DFT results

According to DFT-r2SCAN, Cs2SnCl2At2 in I4/mmm has a computed E_g^dir of 1.750 eV.
At the rVV10 level, C6H9AlF3NO in P21/c shows a computed E_g^dir of 3.659 eV.
According to TASK, ordered Ga0.5In0.5P0.5As0.5 in Pmm2 (at 0.5 GPa) has a computed E_g^dir of 1.386 eV.
At the vdW-DF-cx level, CH4N2Se in P21212 shows a computed E_g^dir of 3.006 eV.
According to HSEsol, C3H3BrN2O3 in P21/m (+0.5% biaxial strain in the (100) plane) has a computed E_g^dir of 4.285 eV.
According to HSE06@PBE, magnesium thioindate (MgIn2S4) in P63mc (-1% uniaxial strain along [1-100]) has a computed E_g^dir of 1.567 eV.
At the PBEsol+D3(BJ) level, C4H5F3O3 in P-1 (at 6 GPa) shows a computed E_g^dir of 4.803 eV.
At the PBE0 level, NbAs2 in C2/m (+1.2% biaxial strain in the (001) plane) (remark: doubtful) shows a computed E_g^dir of 0.673 eV.
According to DFT-HSE06, AuSb3O6 in P2/m (at 15 GPa) has a computed E_g^dir of 1.749 eV.
According to TM, SnPt3S8 in C2/m (+2.4% biaxial strain in the (100) plane) has a computed E_g^dir of 0.947 eV.
At the HSEsol level, AgGa2PSe2 in I-4m2 (+1% biaxial strain in the (001) plane) shows a computed E_g^dir of 1.127 eV.
According to DFT-HSE06, Zr3GeO8 in I-42m (+3.6% shear strain between [001] and [110]) has a computed E_g^dir of 5.982 eV, a strain energy per atom of 1.204 meV per atom and a shearing stress of 1.024 GPa.